DFT results

When an H atom (of a hydroxyl; nearest O at 0.977 and 1.92 Å; its O has Ga at 1.84 Å (which has 4 O), Ga at 1.95 Å (5 O)) at interstitial H (charge +1; as a hydroxyl; nearest metals Ga at 2.4 Å, Ga at 2.4 Å, Ga at 2.8 Å, Zn at 2.9 Å and Ga at 3.0 Å) in amorphous gallium zinc oxide with an atomic Ga:Zn ratio of 5:1 is calculated with r2SCAN (remark: such values missed their lab check, which had only other elements; a learned potential made the glass), the C_Q (e²qQ/h) of ²H is 0.258 MHz and the electric field gradient asymmetry parameter is 0.09.
We ran HSE06-D3(BJ)//r2SCAN+rVV10 on the etch step (*N)2(*NH)Si(OH) + H2O(g) → (*N)2Si(OH)2···*NH2 (H2O adding across the Si-N back bond (to *NH)) on amorphous Si3N4 with 4.3 NH2 and 4.3 NH per nm² (at the Si that starts bonded to O at 1.64, N at 1.71, N at 1.79 and N at 1.86 Å, 1.16 nm² cell) (remark: not checked against measurements; its edge-sharing tetrahedra may be unusually reactive; one patch of a glass that a learned potential made; one site of one small amorphous model; other bonds change too; the surface is metastable, as it has a lower form) and found that its relative energy of the product (separated reactants = 0) is -1.08 eV.
We ran RPBE//r2SCAN+rVV10 on the ligand transfer O* + NbCl5 → O-NbCl4* + Cl*, which hands Cl to a top Al atom (originally bonded to 3 O) on amorphous Al2O3 at zero adsorbate coverage (A = 1.11 nm² per surface cell) (remark: not checked against measurements; a higher saddle may lie on the way; one patch of a glass that a learned potential made) and found that its relative energy of the transition state, with the separated reactants as zero is -0.31 eV and its reverse activation barrier, Ea,rev is 0.44 eV.
When substitutional Cl–V_Rh pair diffusion along the Σ3 (112)[1-10] symmetric tilt grain boundary in CsCl-type RhAl is calculated with PBEsol (remark: not checked against measurements), the defect formation energy at the boundary minus that of the same defect in bulk RhAl is -1.59 eV.
When ZnTe (F-43m) with a substitutional arsenic concentration of 1.1×10²¹ cm⁻³ (6.25% of the tellurium sublattice) (periodic doping, neutral charge state, lattice vectors held at pristine r2SCAN+rVV10 values, SOC off) is calculated with r2SCAN (remark: not checked against measurements), the change in VBM energy due to doping, with the host atom cores as reference is 0.115 eV, the VBM spectral weight is 96 %, the arsenic character of the valence band edge is 6.7 %, the CBM shift upon doping, with host-core alignment is 0.020 eV, the retained spectral weight at the conduction band minimum (CBM) is 99 % and the percentage contribution of arsenic to the conduction band minimum (CBM) is 3.4 %.
We ran rev-vdW-DF2 on an antiparallel bilayer of Bi2Te3 midway between AbCaB CbAcB and AbCaB AcBaC stacking (bottom-up stacking notation, uppercase anions) (remark: not checked against measurements; sensitive to the choice of valence shells) and found that its energy relative to AbCaB CbAcB stacking is 35.89 meV per unit cell and its vdW gap d_vdW (atomic plane to atomic plane) is 3.078 Å.
We ran r2SCAN on Sn on Ru's site in RuSi (Pm-3m) (rich limits set by the pure elements or spontaneous vacancies, ignoring other compounds) (remark: not checked against measurements; may not be converged with the cell's size) and found that its heat of solution of bulk tin at the Ru-rich limit is 5.32 eV and its heat of solution of bulk tin at the Si-rich limit is 5.05 eV.
We ran r2SCAN+rVV10 on the etch step *Ta + *Br → TaBr(g) (the Ta is an adatom, and takes Br from the terrace) on Ta(110) + 0.8 Br nm⁻² (terrace) (A = 1.23 nm² per surface cell) (remark: not checked against measurements; the product is barely a minimum) and found that its E_rxn to the adsorbed product state is 0.42 eV.
When a shorted capacitor of wurtzite GaN (0001) between MoO2-ended SrMoO3(001) electrodes (8 cation planes thick, cubic perovskite SrMoO3 strained to fit the film, abrupt single-domain model, at the interface that the polarization points toward) is calculated with r2SCAN+rVV10 (remark: not checked against measurements), the areal density of Ga(film)–O(electrode) contacts is 5.1 per nm², the shortest Ga(film)–O(electrode) distance is 1.93 Å, the average Ga–O contact length (Ga in the film, O in the electrode) is 1.95 Å, the areal density of Ga(film)–Mo(electrode) contacts is 16.5 per nm², the shortest Ga(film)–Mo(electrode) distance is 2.53 Å and the average Ga–Mo contact length (Ga in the film, Mo in the electrode) is 2.93 Å.
We ran r2SCAN on an O atom (bonded to 2 In and 1 Zn; 2.84 Å from the defect) at an O vacancy holding one H (charge -1; as H on metal; the missing O was bonded to 3 In and 2 Zn; nearest metals In at 1.8 Å, Zn at 2.1 Å, In at 2.3 Å, In at 2.8 Å and Zn at 2.9 Å) in amorphous indium zinc oxide with an atomic In:Zn ratio of 1:2 (remark: not checked against measurements; a learned potential made the glass; it may ionize in a larger cell; metals trap two of the electrons, and in HSE06 such forms are almost never as stable as charge +1; without the cell's charged background, about 0.2 eV higher per unit of positive charge; with the core hole its sign may differ) and found that its initial-state chemical shift of the O 1s binding energy from its mean in the defect-free film is -0.01 eV and its O 1s binding energy shift in the initial-state approximation, relative to the same atom without the defect is 0.40 eV.
We ran PBEsol on HSE06 geometries on an O vacancy (charge +2; 4.8 Å into the amorphous HfO2 from the SiO2/HfO2 interface nearest the channel's upper face; nearest its centre are O at 1.7 Å, Hf at 1.9 Å and O at 2.3 Å) in a stack of HfO2/SiO2 on Si(110) (remark: atoms' shifts narrowly missed their lab check; one small model of the interface; includes a wider rearrangement of the stack) and found that its initial-state shift in the 1s binding energy of one oxygen atom caused by the defect centered 1.7 Å away is 0.08 eV, its initial-state shift in the 4f binding energy of one hafnium atom caused by the defect centered 1.9 Å away is 0.52 eV, its initial-state O 1s core-level shift (CLS) in binding energy due to the defect for a single atom at 2.3 Å from its centre (lower in value of 2 inequivalent sites there) is 0.41 eV, its defect-induced initial-state O 1s binding-energy shift for one atom 2.3 Å from the defect center (higher-valued of 2 site types at that distance) is 0.59 eV, its initial-state shift in the 4f binding energy of one hafnium atom caused by the defect centered 2.3 Å away is 0.33 eV and its initial-state shift in the 1s binding energy of one oxygen atom caused by the defect centered 2.5 Å away is 0.49 eV.
We ran rev-vdW-DF2 on an ordered monolayer of the carboxylic acid C7H6O2 (R-COOH → RCOO* + H*, R = phenyl, H* on a surface anion) on adsorbate-free hexagonal-phase La2O3(0001) (4.99 molecules per square nanometre, with 2 in the computational cell) (remark: this kind of calculation missed its lab check; such changes were mostly too negative; includes a rearrangement of the surface) and found that its change in work function after coating, taken as the vacuum-level step with band bending neglected is -0.88 eV.